formula  symmetry  system  theory  remark  result
Rh  Fm-3m  free-standing 0.67 nm thick (110) film, 5 atomic layers, with 9.8 Cl atoms/nm² adsorbed in an ordered layer on the top face, 300 K, current along [1-10]  PBEsol on rescaled r2SCAN geometries  not checked against measurements; functionals differ widely on its moments; the adsorbed atoms are so close that they probably repel and overlap  ballistic conductance per unit width for a Fermi level shift of -0.2 eV 12.6 G₀/nm; ballistic conductance per unit width for a Fermi level shift of -0.1 eV 13.6 G₀/nm; ballistic conductance per unit width for a Fermi level shift of +0.1 eV 14.5 G₀/nm; ballistic conductance per unit width for a Fermi level shift of +0.2 eV 15.8 G₀/nm
WSi2  I4/mmm  free-standing 1.19 nm thick (101) film, 12 atomic layers, both faces Si-terminated and cut 0.99 Å above the next W layer, 300 K, current along [1-1-1]  PBEsol on rescaled r2SCAN geometries  not checked against measurements  ballistic conductance per unit width 6.60 G₀/nm; conductance per unit cross-section in the ballistic limit 0.430 ×10¹⁵ S/m²; specific ballistic conductance (G/A) divided by its bulk value 2.57; (σ/τ)/(σ/τ)_bulk at equal constant τ 1.15
RhAl  Pm-3m, cubic  freestanding (111) thin film (t = 1.8 nm), 21 atomic layers, both faces Al-terminated, 300 K, current along [1-21]  DFT (r2SCAN)  not checked against measurements  ballistic conductance per unit width 10.4 G₀/nm; conductance per unit cross-section in the ballistic limit 0.447 ×10¹⁵ S/m²; specific ballistic conductance (G/A) divided by its bulk value 1.05; (σ/τ)/(σ/τ)_bulk at equal constant τ 0.798
CoSi  P213  free-standing 1.75 nm thick (100) film, 32 atomic layers, both faces Co/Si-terminated and cut 1.32 Å above the next Co/Si layer, 300 K, current along the more conductive in-plane <100> axis  PBEsol on rescaled r2SCAN geometries  not checked against measurements; functionals differ widely on its moments  ballistic conductance per unit width for a Fermi level shift of -0.2 eV 5.04 G₀/nm; ballistic conductance per unit width for a Fermi level shift of -0.1 eV 4.83 G₀/nm; ballistic conductance per unit width for a Fermi level shift of +0.1 eV 5.67 G₀/nm; ballistic conductance per unit width for a Fermi level shift of +0.2 eV 6.38 G₀/nm
NiSi  Pnma, orthorhombic  freestanding (010) thin film (t = 0.17 nm), 1 atomic layer, 300 K, current along [100]  RPBE on rescaled r2SCAN geometries  not checked against measurements; as cut, the layer is separate chains rather than a bonded sheet; partly reconstructed from the ideal cut  ballistic conductance per unit width 1.81 G₀/nm; conductance per unit cross-section in the ballistic limit 0.829 ×10¹⁵ S/m²; specific ballistic conductance (G/A) divided by its bulk value 1.30; (σ/τ)/(σ/τ)_bulk at equal constant τ 0.677
RuAl  Pm-3m, cubic  freestanding (111) thin film (t = 1.12 nm), 13 atomic layers, both faces Al-terminated, with 6.5 N atoms/nm² adsorbed in an ordered layer on the top face, 300 K, current along [1-21]  RPBE on rescaled r2SCAN geometries  not checked against measurements  ballistic conductance per unit width for a Fermi level shift of -0.2 eV 10.9 G₀/nm; ballistic conductance per unit width for a Fermi level shift of -0.1 eV 9.52 G₀/nm; ballistic conductance per unit width for a Fermi level shift of +0.1 eV 7.17 G₀/nm; ballistic conductance per unit width for a Fermi level shift of +0.2 eV 5.80 G₀/nm
TiSi2  Fddd, orthorhombic  freestanding (001) thin film (t = 1.07 nm), with a the shortest axis and c the longest, 5 atomic layers, with 5.1 O atoms/nm² adsorbed in an ordered layer on the top face, 300 K, current along [1-10]  DFT (r2SCAN)  not checked against measurements  ballistic conductance per unit width for a Fermi level shift of -0.2 eV 5.45 G₀/nm; ballistic conductance per unit width for a Fermi level shift of -0.1 eV 5.54 G₀/nm; ballistic conductance per unit width for a Fermi level shift of +0.1 eV 5.61 G₀/nm; ballistic conductance per unit width for a Fermi level shift of +0.2 eV 6.15 G₀/nm
CoSi2  Fm-3m  free-standing 1.24 nm thick (100) film, 9 atomic layers, both faces Si-terminated, with 7.1 H atoms/nm² adsorbed in an ordered layer on the top face, 300 K, current along [011]  DFT (r2SCAN)  not checked against measurements  ballistic conductance per unit width 13.1 G₀/nm; conductance per unit cross-section in the ballistic limit 0.819 ×10¹⁵ S/m²; specific ballistic conductance (G/A) divided by its bulk value 1.03; (σ/τ)/(σ/τ)_bulk at equal constant τ 0.869; G_bal/G_bal,clean along the same crystal direction 0.983
RuSi  Pm-3m, cubic  freestanding (110) thin film (t = 0.41 nm), 2 atomic layers, 300 K, current along [1-10]  PBEsol on rescaled r2SCAN geometries  not checked against measurements  ballistic conductance per unit width 5.43 G₀/nm; conductance per unit cross-section in the ballistic limit 1.02 ×10¹⁵ S/m²; specific ballistic conductance (G/A) divided by its bulk value 2.26; (σ/τ)/(σ/τ)_bulk at equal constant τ 1.10
TaN  P-6m2  free-standing 0.76 nm thick (10-10) film, 6 atomic layers, unlike faces with the top one Ta-terminated, 300 K, current along [0001]  PBEsol + non-self-consistent spin-orbit coupling on rescaled r2SCAN geometries  not checked against measurements  ballistic conductance per unit width for a Fermi level shift of -0.2 eV 3.85 G₀/nm; ballistic conductance per unit width for a Fermi level shift of -0.1 eV 3.74 G₀/nm; ballistic conductance per unit width for a Fermi level shift of +0.1 eV 4.78 G₀/nm; ballistic conductance per unit width for a Fermi level shift of +0.2 eV 4.75 G₀/nm
Ru  P63/mmc, hexagonal  freestanding (0001) thin film (t = 0.64 nm), 3 atomic layers, with 7.9 H atoms/nm² adsorbed in an ordered layer on the top face, 300 K, current along [1-100]  RPBE on rescaled r2SCAN geometries  not checked against measurements  ballistic conductance per unit width 12.4 G₀/nm; conductance per unit cross-section in the ballistic limit 1.49 ×10¹⁵ S/m²; specific ballistic conductance (G/A) divided by its bulk value 1.08; (σ/τ)/(σ/τ)_bulk at equal constant τ 0.837; G_bal/G_bal,clean along the same crystal direction 0.948
MoSi2  I4/mmm  free-standing 1.36 nm thick (110) film, 6 atomic layers, 300 K, current along [1-1-1]  PBEsol + non-self-consistent spin-orbit coupling on rescaled r2SCAN geometries  not checked against measurements  ballistic conductance per unit width for a Fermi level shift of -0.2 eV 6.08 G₀/nm; ballistic conductance per unit width for a Fermi level shift of -0.1 eV 5.23 G₀/nm; ballistic conductance per unit width for a Fermi level shift of +0.1 eV 6.26 G₀/nm; ballistic conductance per unit width for a Fermi level shift of +0.2 eV 6.42 G₀/nm
Cu  Fm-3m, cubic  freestanding (110) thin film (t = 0.25 nm), 2 atomic layers, 300 K, current along [1-10]  DFT (r2SCAN)  not checked against measurements  ballistic conductance per unit width for a Fermi level shift of -0.2 eV 4.26 G₀/nm; ballistic conductance per unit width for a Fermi level shift of -0.1 eV 4.49 G₀/nm; ballistic conductance per unit width for a Fermi level shift of +0.1 eV 4.82 G₀/nm; ballistic conductance per unit width for a Fermi level shift of +0.2 eV 4.98 G₀/nm
W  Im-3m, cubic  freestanding (110) thin film (t = 1.79 nm), 8 atomic layers, 300 K, current along [001]  RPBE on rescaled r2SCAN geometries  not checked against measurements  ballistic conductance per unit width for a Fermi level shift of -0.2 eV 23.6 G₀/nm; ballistic conductance per unit width for a Fermi level shift of -0.1 eV 23.5 G₀/nm; ballistic conductance per unit width for a Fermi level shift of +0.1 eV 26.9 G₀/nm; ballistic conductance per unit width for a Fermi level shift of +0.2 eV 28.4 G₀/nm
Ir  Fm-3m  free-standing 1.11 nm thick (111) film, 5 atomic layers, with 7.8 O atoms/nm² adsorbed in an ordered layer on the top face, 300 K, current along [10-1]  RPBE on rescaled r2SCAN geometries  not checked against measurements  ballistic conductance per unit width 21.2 G₀/nm; conductance per unit cross-section in the ballistic limit 1.47 ×10¹⁵ S/m²; specific ballistic conductance (G/A) divided by its bulk value 0.736; (σ/τ)/(σ/τ)_bulk at equal constant τ 0.485; G_bal/G_bal,clean along the same crystal direction 0.817
Al  Fm-3m, cubic  freestanding (111) thin film (t = 0.69 nm), 3 atomic layers, with 7.3 Cl atoms/nm² adsorbed in an ordered layer on the top face, 300 K, current along [1-21]  PBEsol on rescaled r2SCAN geometries  not checked against measurements; partly reconstructed from the ideal cut; the adsorbed atoms are so close that they probably repel and overlap  ballistic conductance per unit width 13.4 G₀/nm; conductance per unit cross-section in the ballistic limit 1.49 ×10¹⁵ S/m²; specific ballistic conductance (G/A) divided by its bulk value 0.994; (σ/τ)/(σ/τ)_bulk at equal constant τ 0.852; G_bal/G_bal,clean along the same crystal direction 1.18
Mo  Im-3m, cubic  freestanding (100) thin film (t = 0.47 nm), 3 atomic layers, 300 K, current along [001]  PBEsol on rescaled r2SCAN geometries  not checked against measurements  ballistic conductance per unit width 10.5 G₀/nm; conductance per unit cross-section in the ballistic limit 1.74 ×10¹⁵ S/m²; specific ballistic conductance (G/A) divided by its bulk value 1.32; (σ/τ)/(σ/τ)_bulk at equal constant τ 0.777; majority-spin fraction of the ballistic conductance 61 %
TiAl  P4/mmm, tetragonal  freestanding (111) thin film (t = 0.23 nm), indices of the four-atom cell, 1 atomic layer, 300 K, current along [1-10]  RPBE on rescaled r2SCAN geometries  not checked against measurements  ballistic conductance per unit width 3.98 G₀/nm; conductance per unit cross-section in the ballistic limit 1.32 ×10¹⁵ S/m²; specific ballistic conductance (G/A) divided by its bulk value 1.57; (σ/τ)/(σ/τ)_bulk at equal constant τ 1.82; majority-spin fraction of the ballistic conductance 57 %
TaAs  I41md, tetragonal  freestanding (100) thin film (t = 0.69 nm), 4 atomic layers, 300 K, current along [001]  DFT (r2SCAN)  not checked against measurements; very sensitive to the Fermi level  ballistic conductance per unit width for a Fermi level shift of -0.2 eV 2.40 G₀/nm; ballistic conductance per unit width for a Fermi level shift of -0.1 eV 1.36 G₀/nm; ballistic conductance per unit width for a Fermi level shift of +0.1 eV 1.50 G₀/nm; ballistic conductance per unit width for a Fermi level shift of +0.2 eV 2.45 G₀/nm
MoP  P-6m2  free-standing 0.8 nm thick (0001) film, 5 atomic layers, both faces Mo-terminated, with 5.5 H atoms/nm² adsorbed in an ordered layer on the top face, 300 K, current along [1-100]  DFT (r2SCAN)  not checked against measurements; magnetic here, unlike the bulk, perhaps spuriously; functionals differ widely on its moments  ballistic conductance per unit width for a Fermi level shift of -0.2 eV 7.79 G₀/nm; ballistic conductance per unit width for a Fermi level shift of -0.1 eV 6.48 G₀/nm; ballistic conductance per unit width for a Fermi level shift of +0.1 eV 6.65 G₀/nm; ballistic conductance per unit width for a Fermi level shift of +0.2 eV 6.23 G₀/nm
Al3Sc  Pm-3m, cubic  freestanding (110) thin film (t = 1.88 nm), 13 atomic layers, both faces Al-terminated, 300 K, current along [1-10]  RPBE on rescaled r2SCAN geometries  not checked against measurements  ballistic conductance per unit width 10.6 G₀/nm; conductance per unit cross-section in the ballistic limit 0.430 ×10¹⁵ S/m²; specific ballistic conductance (G/A) divided by its bulk value 0.766; (σ/τ)/(σ/τ)_bulk at equal constant τ 0.456
NiAl  Pm-3m, cubic  freestanding (110) thin film (t = 1.21 nm), 6 atomic layers, with 8.6 F atoms/nm² adsorbed in an ordered layer on the top face, 300 K, current along [001]  RPBE on rescaled r2SCAN geometries  not checked against measurements  ballistic conductance per unit width for a Fermi level shift of -0.2 eV 11.8 G₀/nm; ballistic conductance per unit width for a Fermi level shift of -0.1 eV 12.8 G₀/nm; ballistic conductance per unit width for a Fermi level shift of +0.1 eV 14.3 G₀/nm; ballistic conductance per unit width for a Fermi level shift of +0.2 eV 13.9 G₀/nm
CuAl2  I4/mcm, tetragonal  freestanding (100) thin film (t = 0.5 nm), 5 atomic layers, both faces Al-terminated and cut 1.09 Å above the next Al layer, 300 K, current along [010]  RPBE on rescaled r2SCAN geometries  not checked against measurements  ballistic conductance per unit width 8.30 G₀/nm; conductance per unit cross-section in the ballistic limit 1.26 ×10¹⁵ S/m²; specific ballistic conductance (G/A) divided by its bulk value 1.34; (σ/τ)/(σ/τ)_bulk at equal constant τ 1.13
Pt  Fm-3m  free-standing 0.39 nm thick (100) film, 2 atomic layers, 300 K, current along [011]  RPBE on rescaled PBEsol geometries  not checked against measurements  ballistic conductance per unit width 8.16 G₀/nm; conductance per unit cross-section in the ballistic limit 1.58 ×10¹⁵ S/m²; specific ballistic conductance (G/A) divided by its bulk value 0.788; (σ/τ)/(σ/τ)_bulk at equal constant τ 0.569
PtAl  P213, cubic  freestanding (110) thin film (t = 0.34 nm), 6 atomic layers, both faces Al-terminated and cut 0.65 Å above the next Al/Pt layer, 300 K, current along [001]  PBEsol + non-self-consistent spin-orbit coupling on rescaled r2SCAN geometries  not checked against measurements  ballistic conductance per unit width 4.45 G₀/nm; conductance per unit cross-section in the ballistic limit 1.00 ×10¹⁵ S/m²; specific ballistic conductance (G/A) divided by its bulk value 5.07; (σ/τ)/(σ/τ)_bulk at equal constant τ 6.37
TaP  I41md  free-standing 0.65 nm thick (112) film, 6 atomic layers, unlike faces with the top one Ta-terminated, 300 K, current along [1-10]  DFT (r2SCAN)  not checked against measurements; magnetic here, unlike the bulk, perhaps spuriously; functionals differ widely on its moments  ballistic conductance per unit width for a Fermi level shift of -0.2 eV 1.55 G₀/nm; ballistic conductance per unit width for a Fermi level shift of -0.1 eV 1.46 G₀/nm; ballistic conductance per unit width for a Fermi level shift of +0.1 eV 1.94 G₀/nm; ballistic conductance per unit width for a Fermi level shift of +0.2 eV 2.16 G₀/nm
Au  Fm-3m, cubic  freestanding (110) thin film (t = 0.73 nm), 5 atomic layers, 300 K, current along [1-10]  PBEsol on rescaled r2SCAN geometries  not checked against measurements  ballistic conductance per unit width for a Fermi level shift of -0.2 eV 8.93 G₀/nm; ballistic conductance per unit width for a Fermi level shift of -0.1 eV 9.06 G₀/nm; ballistic conductance per unit width for a Fermi level shift of +0.1 eV 9.17 G₀/nm; ballistic conductance per unit width for a Fermi level shift of +0.2 eV 9.13 G₀/nm
CoAl  Pm-3m  free-standing 3.99 nm thick (110) film, 20 atomic layers, 300 K, current along [1-10]  r2SCAN on rescaled PBEsol geometries  not checked against measurements  ballistic conductance per unit width for a Fermi level shift of -0.2 eV 16.9 G₀/nm; ballistic conductance per unit width for a Fermi level shift of -0.1 eV 17.3 G₀/nm; ballistic conductance per unit width for a Fermi level shift of +0.1 eV 19.2 G₀/nm; ballistic conductance per unit width for a Fermi level shift of +0.2 eV 24.5 G₀/nm
Ag  Fm-3m, cubic  freestanding (111) thin film (t = 2.37 nm), 10 atomic layers, 300 K, current along [1-21]  PBEsol on rescaled r2SCAN geometries  not checked against measurements  ballistic conductance per unit width for a Fermi level shift of -0.2 eV 25.3 G₀/nm; ballistic conductance per unit width for a Fermi level shift of -0.1 eV 25.6 G₀/nm; ballistic conductance per unit width for a Fermi level shift of +0.1 eV 26.1 G₀/nm; ballistic conductance per unit width for a Fermi level shift of +0.2 eV 26.5 G₀/nm
Os  P63/mmc, hexagonal  freestanding (0001) thin film (t = 1.08 nm), 5 atomic layers, 300 K, current along [11-20]  PBEsol + non-self-consistent spin-orbit coupling on rescaled r2SCAN geometries  not checked against measurements  ballistic conductance per unit width for a Fermi level shift of -0.2 eV 18.5 G₀/nm; ballistic conductance per unit width for a Fermi level shift of -0.1 eV 19.5 G₀/nm; ballistic conductance per unit width for a Fermi level shift of +0.1 eV 21.6 G₀/nm; ballistic conductance per unit width for a Fermi level shift of +0.2 eV 21.6 G₀/nm
WC  P-6m2  free-standing 0.73 nm thick (11-20) film, 5 atomic layers, 300 K, current along [1-100]  RPBE on rescaled r2SCAN geometries  not checked against measurements; functionals differ widely on its moments  ballistic conductance per unit width 2.92 G₀/nm; conductance per unit cross-section in the ballistic limit 0.308 ×10¹⁵ S/m²; specific ballistic conductance (G/A) divided by its bulk value 1.12; (σ/τ)/(σ/τ)_bulk at equal constant τ 0.640
IrAl  Pm-3m, cubic  freestanding (110) thin film (t = 4.02 nm), 19 atomic layers, 300 K, current along [1-10]  PBEsol on rescaled r2SCAN geometries  not checked against measurements  ballistic conductance per unit width for a Fermi level shift of -0.2 eV 13.6 G₀/nm; ballistic conductance per unit width for a Fermi level shift of -0.1 eV 14.0 G₀/nm; ballistic conductance per unit width for a Fermi level shift of +0.1 eV 14.8 G₀/nm; ballistic conductance per unit width for a Fermi level shift of +0.2 eV 17.7 G₀/nm